pyrochlore indium digermanate, substitutional Sc impurity at the In site (ScIn), 1/8 substitution
functional: HSE06 hybrid DFT
remark: doubtful: it includes the strain energy of another functional's geometry
substitution energy: -5.33 eV

monoclinic ScNa2SbSe4 (P2/m), substitutional Ge impurity at the Sb site (GeSb), 1/4 substitution
functional: HSE06 hybrid DFT
remark: doubtful: it includes the strain energy of another functional's geometry
substitution energy: 0.69 eV

TiMo3Se8 (Pmm2), As substituting for Se (site 3 of 4), 1 in 16
functional: DFT-LDA
remark: doubtful: it includes the strain energy of another functional's geometry
substitution energy: 1.44 eV

hexagonal Ga2Pd3Ba (P6/mmm), substitutional Al impurity at the Ga site (AlGa), 1/12 substitution
functional: HSE06 hybrid DFT
substitution energy: -0.12 eV

monoclinic Sc4GeS2 (P2_1/m), substitutional Pb impurity at the Ge site (PbGe), 1/4 substitution
functional: DFT-LDA
remark: doubtful: it includes the strain energy of another functional's geometry
substitution energy: 0.99 eV

monoclinic Ta2Ti3C4 (C2/m), substitutional Pb impurity at the Ta site (PbTa), 1/6 substitution
functional: r2SCAN meta-GGA
substitution energy: 5.29 eV

tetragonal PdCaBN (P4/nmm), substitutional Ba impurity at the Ca site (BaCa), 1/16 substitution
functional: WC
remark: doubtful: it includes the strain energy of another functional's geometry
substitution energy: 1.06 eV

monoclinic SnZnAsSb (Cc), substitutional In impurity at the Sn site (InSn), 1/8 substitution
functional: SCAN+rVV10
remark: doubtful: it includes the strain energy of another functional's geometry
substitution energy: -0.07 eV

Hf3ZrC4 (P4/mmm), Sc substituting for Hf (site 1 of 2), 1 in 12
functional: HSE06 hybrid DFT
substitution energy: 1.28 eV

LaNb2Al4 (I4/mmm), V substituting for Nb, 1 in 8
functional: HSE06 hybrid DFT
substitution energy: 0.51 eV

monoclinic ordered Zr0.5Ti0.5GeO4 (P2), substitutional Al impurity at the Ge site (AlGe) (site 1 of 2), 1/4 substitution
functional: HSE06 hybrid DFT
remark: doubtful: it includes the strain energy of another functional's geometry
substitution energy: -0.88 eV

Ni5SiAs (P4/mmm), Ge substituting for As, 1 in 4
functional: r2SCAN meta-GGA
substitution energy: 0.05 eV